We ran scalar-relativistic r2SCAN on an isolated neutral Ne–La atom pair (interaction energy as a fraction of the bare internuclear repulsion, lowest state identified) (remark: not checked against measurements) and found that its screening function at r = 0.5 Å is 0.0639, its screening function at r = 0.6 Å is 0.0449, its screening function at r = 0.7 Å is 0.0320 and its screening function at r = 0.8 Å is 0.0221.
When an isolated neutral Ti–Sn atom pair (interaction energy as a fraction of the bare internuclear repulsion, lowest state identified) is calculated with scalar-relativistic r2SCAN (remark: not checked against measurements; r2SCAN's free Ti atom has a configuration that isn't the lowest in CCSD(T)), the screening function at r = 1 Å is 0.0100, the screening function at r = 1.1 Å is 0.00744, the screening function at r = 1.2 Å is 0.00542, the screening function at r = 1.3 Å is 0.00391, the screening function at r = 1.4 Å is 0.00278 and the screening function at r = 1.5 Å is 0.00194.
We ran scalar-relativistic r2SCAN on an isolated neutral Ge–Pb atom pair (interaction energy as a fraction of the bare internuclear repulsion, lowest state identified) (remark: not checked against measurements; lacks spin-orbit coupling, which matters here) and found that its screening function at r = 1.1 Å is 0.00396, its screening function at r = 1.2 Å is 0.00272, its screening function at r = 1.3 Å is 0.00187, its screening function at r = 1.4 Å is 0.00127, its screening function at r = 1.5 Å is 0.000858 and its screening function at r = 1.6 Å is 0.000562.
We ran scalar-relativistic r2SCAN on an isolated neutral Ar–Kr atom pair (interaction energy as a fraction of the bare internuclear repulsion, lowest state identified) (remark: this method missed its lab check on noble gases' repulsion below 80 eV) and found that its screening function at r = 1.1 Å is 0.0110, its screening function at r = 1.2 Å is 0.00845, its screening function at r = 1.3 Å is 0.00664, its screening function at r = 1.4 Å is 0.00536, its screening function at r = 1.5 Å is 0.00437 and its screening function at r = 1.6 Å is 0.00350.
When the Kr + Kr system (two neutral atoms in free space) (interaction energy as a fraction of the bare internuclear repulsion, lowest state identified) is calculated with scalar-relativistic r2SCAN (remark: this method missed its lab check on noble gases' repulsion below 80 eV), the screening function at r = 1.3 Å is 0.00452, the screening function at r = 1.4 Å is 0.00358, the screening function at r = 1.5 Å is 0.00287, the screening function at r = 1.6 Å is 0.00233, the screening function at r = 1.8 Å is 0.00148 and the screening function at r = 2 Å is 0.000914.
We ran scalar-relativistic r2SCAN on an isolated neutral V–Ga atom pair (interaction energy as a fraction of the bare internuclear repulsion, lowest state identified) (remark: not checked against measurements; r2SCAN's free V atom has a configuration that isn't the lowest in CCSD(T)) and found that its screening function at r = 0.9 Å is 0.0130, its screening function at r = 1 Å is 0.00920, its screening function at r = 1.1 Å is 0.00642, its screening function at r = 1.2 Å is 0.00448, its screening function at r = 1.3 Å is 0.00315 and its screening function at r = 1.4 Å is 0.00221.
When an isolated neutral Rb–Bi atom pair (interaction energy as a fraction of the bare internuclear repulsion, lowest state identified) is calculated with scalar-relativistic r2SCAN (remark: not checked against measurements), the screening function at r = 0.35 Å is 0.0826, the screening function at r = 0.4 Å is 0.0652, the screening function at r = 0.45 Å is 0.0516, the screening function at r = 0.5 Å is 0.0410, the screening function at r = 0.6 Å is 0.0271 and the screening function at r = 0.7 Å is 0.0187.
We ran scalar-relativistic r2SCAN on an isolated neutral C–Te atom pair (interaction energy as a fraction of the bare internuclear repulsion, lowest state identified) (remark: not checked against measurements) and found that its screening function at r = 1 Å is 0.0134, its screening function at r = 1.1 Å is 0.00912, its screening function at r = 1.2 Å is 0.00574, its screening function at r = 1.3 Å is 0.00318, its screening function at r = 1.4 Å is 0.00131 and its screening function at r = 1.5 Å is -1.53e-05.
When an isolated neutral Ag–Hf atom pair (interaction energy as a fraction of the bare internuclear repulsion, lowest state identified) is calculated with scalar-relativistic r2SCAN (remark: not checked against measurements), the screening function at r = 0.4 Å is 0.0625, the screening function at r = 0.45 Å is 0.0487, the screening function at r = 0.5 Å is 0.0380, the screening function at r = 0.6 Å is 0.0244, the screening function at r = 0.7 Å is 0.0162 and the screening function at r = 0.8 Å is 0.0108.
We ran scalar-relativistic r2SCAN on an isolated neutral Be–Ca atom pair (interaction energy as a fraction of the bare internuclear repulsion, lowest state identified) (remark: not checked against measurements) and found that its screening function at r = 1.3 Å is 0.0102, its screening function at r = 1.4 Å is 0.00820, its screening function at r = 1.5 Å is 0.00671, its screening function at r = 1.6 Å is 0.00553, its screening function at r = 1.8 Å is 0.00369 and its screening function at r = 2 Å is 0.00242.
When an isolated pair of neutral P and Cu atoms (lowest electronic state found, the interaction energy over the bare nuclei's repulsion) is calculated with scalar-relativistic r2SCAN (remark: not checked against measurements), the screening function at r = 1.8 Å is -0.000523 and the screening function at r = 2 Å is -0.000810.
When an isolated neutral Ne–K atom pair (interaction energy as a fraction of the bare internuclear repulsion, lowest state identified) is calculated with scalar-relativistic r2SCAN (remark: not checked against measurements), the screening function at r = 0.9 Å is 0.0230, the screening function at r = 1 Å is 0.0179, the screening function at r = 1.1 Å is 0.0141, the screening function at r = 1.2 Å is 0.0110, the screening function at r = 1.3 Å is 0.00841 and the screening function at r = 1.4 Å is 0.00623.